Formula  Space group  System  lab value  Method  Result
SrBeSi5  Cmc21  (001) surface  -  DFT (r2SCAN)  surface energy 1.07 J m-2
Rh₂Mn₂S₅  P3m1, trigonal  -  -  PET-OMat, harmonic, on a structure that the potential relaxed and DFT didn't  lowest zone-center optical phonon frequency (MLIP, imaginary shown as negative) 14 cm-1; highest zone-centre mode wavenumber from an ML force field neglecting LO/TO splitting 372 cm-1; lowest phonon frequency at cell-doubling wavevectors from a machine-learning potential (negative if imaginary) -8 cm-1; highest phonon wavenumber calculated with a machine-learning force field 372 cm-1
NbAlN₂(10-10) slab  P6₃/mmc, hexagonal  -  -  DFT (r2SCAN)  vacuum work function 3.35 eV
InTcNbSc  I-4m2, tetragonal  -  -  DFT (r2SCAN)  volume 18.6 Å³ per atom
NiCrY₂Si₄(102) slab  Pmmn, orthorhombic  -  -  DFT (r2SCAN)  vacuum work function 3.40 eV
NbNSe  R-3m, rhombohedral  -  -  r2SCAN+rVV10  net spin moment 0.00 μB per atom
Li₅AsO  P2₁/m, monoclinic  -  -  hybrid DFT (HSE06)  calculated band gap Eg 2.08 eV
AcAlO3  Pm-3m  -  -  DFT (r2SCAN)  volume 11.5 Å³ per atom
GaCo₃Zr₃Si₂  Pnma, orthorhombic  -  -  DFT (r2SCAN)  net spin moment 0.00 μB per atom
VFeO₃  R3c, rhombohedral  -  VFeO3 (phase not stated): saturation moment per atom = 0.03 μB (4.2 K, at 11 kG, weak net moment, vibrating coil magnetometer)  r2SCANh  net spin moment 0.00 μB per atom
AlGaZnAs₂S(010) slab  Imm2, orthorhombic  -  -  DFT (r2SCAN)  surface energy 0.59 J m-2
Ni₂SrC₂  Pbam, orthorhombic  -  -  DFT (r2SCAN)  volumetric mass density 4.90 g/cc; E_hull (compound itself excluded from the hull) 102 meV/atom; cohesion energy 5.31 eV/atom; N(EF) 0.20 per eV per atom
HfTh₂O₆  P2/c, monoclinic  -  -  DFT (r2SCAN)  ΔEf -4.04 eV/atom
CaYPt2  Cmcm  -  -  derived from r2SCAN and from the RPA on formation and cohesion (on r2SCAN's orbitals)  discrepancy in energy of formation between the random-phase approximation and the exchange-correlation functional 0.07 eV/atom
Ti₃Sb₄  C2/m, monoclinic  -  -  r2SCAN+rVV10  volume 23.6 Å³ per atom
InSiPS₂  P2₁2₁2, orthorhombic  -  -  r2SCAN+rVV10  ΔEf -0.54 eV/atom